gas-phase dissociative electron attachment e⁻ + GaMe2(nPr) → GaMe2 + nPr⁻ by CCSD(T)//ωB97X-D3(BJ) (remark: not checked against measurements) => thermodynamic threshold energy at 0 K 3.16 eV